First-principles data

With LDA, we obtain for AlCoBe4 (space group F-43m) an absorption edge at α = 10 μm⁻¹ of 0.933 eV, a power reflection coefficient at 589 nm of 47.95 %, a n at 589 nm of 4.081, an extinction coefficient at 589 nm of 2.356, a n at 193 nm of 1.701 and an extinction coefficient at 193 nm of 2.377. Calculations on ScInN2 (space group Cmmm) (1 + 1 superlattice) with evGW@r²SCAN yield an absorption edge at α = 10 μm⁻¹ of 3.907 eV, a power reflection coefficient at 589 nm of 17.48 %, a n at 589 nm of 2.437, an extinction coefficient at 589 nm of 0.000, a n at 193 nm of 2.950 and an extinction coefficient at 193 nm of 1.951. With HSE06, we obtain for Al2SSe2 (space group I41md) an absorption edge at α = 10 μm⁻¹ of 4.981 eV, a power reflection coefficient at 589 nm of 13.81 %, a n at 589 nm of 2.183, an extinction coefficient at 589 nm of 0.000, a n at 193 nm of 2.794 and an extinction coefficient at 193 nm of 1.677. With MGGAC, we obtain for InKO2 (space group P63/mmc) an absorption edge at α = 10 μm⁻¹ of 4.295 eV, a power reflection coefficient at 589 nm of 9.353 %, a n at 589 nm of 1.881, an extinction coefficient at 589 nm of 0.000, a n at 193 nm of 2.099 and an extinction coefficient at 193 nm of 0.430. Calculations on Mg2ZnAs2 (space group P3m1) with HSE06 yield an absorption edge at α = 10 μm⁻¹ of 2.515 eV, a power reflection coefficient at 589 nm of 33.53 %, a n at 589 nm of 3.745, an extinction coefficient at 589 nm of 0.141, a n at 193 nm of 1.386 and an extinction coefficient at 193 nm of 2.723. With HSE06, we obtain for GaPO4 (space group I-4) an absorption edge at α = 10 μm⁻¹ of 8.250 eV, a power reflection coefficient at 589 nm of 3.659 %, a n at 589 nm of 1.473, an extinction coefficient at 589 nm of 0.000, a n at 193 nm of 1.590 and an extinction coefficient at 193 nm of 0.000. In experiments on GaPO4 (quartz type, P3121), the refractive index is 1.603 (at 589 nm). With r2SCAN, we obtain for Cu2AlGaS4 (space group I-4) (1 + 1 superlattice) an absorption edge at α = 10 μm⁻¹ of 2.686 eV, a power reflection coefficient at 589 nm of 23.49 %, a n at 589 nm of 2.875, an extinction coefficient at 589 nm of 0.125, a n at 193 nm of 2.585 and an extinction coefficient at 193 nm of 1.686. With r²SCAN0, we obtain for Zr2TiHfS2Se6 (space group Pm) (superlattice with a 1 + 1 repeat) (remark: doubtful: the result may have an error that comes from the set-up or the analysis) an absorption edge at α = 10 μm⁻¹ of 2.385 eV. Calculations on CuBSeS (space group I212121) (superlattice with a 1 + 1 repeat) with TASK yield an absorption edge at α = 10 μm⁻¹ of 3.249 eV, a power reflection coefficient at 589 nm of 24.18 %, a n at 589 nm of 2.935, an extinction coefficient at 589 nm of 0.000, a n at 193 nm of 2.496 and an extinction coefficient at 193 nm of 0.959. Calculations on cubic AlLaO3 with rSCAN yield an absorption edge at α = 10 μm⁻¹ of 5.160 eV, a power reflection coefficient at 589 nm of 13.05 %, a n at 589 nm of 2.131, an extinction coefficient at 589 nm of 0.000, a n at 193 nm of 2.174 and an extinction coefficient at 193 nm of 0.777. When AlLaO3 (phase not stated) is measured, the refractive index is 4.98 (at 299792 nm, at 1 THz). With HSE06, we obtain for BaCdBiH (space group P4/nmm) an absorption edge at α = 10 μm⁻¹ of 1.927 eV, a power reflection coefficient at 589 nm of 43.08 %, a n at 589 nm of 4.685, an extinction coefficient at 589 nm of 0.777, a n at 193 nm of 0.955 and an extinction coefficient at 193 nm of 1.743. With r2SCAN, we obtain for SnZrSi2O8 (space group I-4) (superlattice with a 1 + 1 repeat) an absorption edge at α = 10 μm⁻¹ of 4.479 eV, a power reflection coefficient at 589 nm of 11.78 %, a n at 589 nm of 2.045, an extinction coefficient at 589 nm of 0.000, a n at 193 nm of 2.317 and an extinction coefficient at 193 nm of 0.504.